PBEsol+U run on MgEr₂ (001) (space group I4/mmm, No. 139), 6.6 Å thick finished: density of states within about 0.2 eV of the Fermi level = 4.345 states/eV per atom, spin polarisation near the Fermi level = -71.27 %, largest spin moment on one atom = 2.844 μB
BEEF-vdW run on In₅P₂Sb₃ (010) (space group Immm, No. 71), 5.8 Å thick finished: calculated band gap = 0.00 eV
GGA-PBEsol run on Ga5NPAs3 (space group Imm2), (010) surface, 7.6 Å film finished: ionization energy = 4.78 eV
HSE06 run on InGaTe₃ (space group P1, No. 1), neutral vacancy on the indium sublattice, 30-atom simulation cell, with respect to the elemental phases (remark: doubtful: it includes the strain energy of another functional's geometry) finished: defect formation energy = 2.11 eV
HSE03 run on Ti₈Al (001) (space group I4/mmm, No. 139), 3.9 Å thick finished: density of states within about 0.2 eV of the Fermi level = 0.946 states/eV per atom
r²SCAN run on Ti₂NbCo₄Ge₄ (space group Immm, No. 71) finished: volume = 13.5 Å³/atom
LDA run on Ta₂CN (112̄0) (space group P3m1, No. 156), 8.1 Å thick finished: density of states within about 0.2 eV of the Fermi level = 0.448 states/eV per atom
GGA-PBEsol run on Rb₂KPdF₆ (space group I4/m, No. 87), neutral vacancy on the fluorine sublattice (2-fold site), 30-atom simulation cell, with respect to the elemental phases finished: defect formation energy = 2.67 eV
LDA run on BaLa₅S₈ (space group I4̄, No. 82) finished: density of states within about 0.4 eV of the Fermi level = 0.619 states/eV per atom
rVV10 run on Ta₃Te₂ (space group I4/mmm, No. 139), 2D form, thickness 1 layer finished: density of states within about 0.2 eV of the Fermi level = 0.476 states/eV per atom
rev-vdW-DF2 run on LaSc3Al8 (space group Cm), Hf substituting for Sc (next to 12 Al, 3 La and 1 Sc), 1 in 9 (remark: doubtful: it includes the strain energy of another functional's geometry) finished: substitution energy = 0.46 eV
r²SCAN run on CuGeO3 (space group C2/m), sheet, 1 layer (remark: not the ground state) finished: net moment = 0.20 μB/atom
r²SCAN run on Mg₃Ti₅BiO₁₅ (space group P1, No. 1), distant pair finished: interaction energy of the pair (negative for attraction) = -0.737 eV
r²SCAN run on MgScCuZn (space group F-43m) finished: volume = 16.7 Å³/atom
r²SCAN+D3(BJ)-ATM run on InAl₆Sb₇ (space group R3m, No. 160), gallium-on-indium substitution, 1 in every 4 substituted finished: substitution energy = -0.12 eV
PET-OMat-S+D3(BJ) (machine-learned potential) run on CaBe₂N₂ (space group I4/mcm, No. 140) finished: energy of formation = -1.23 eV/atom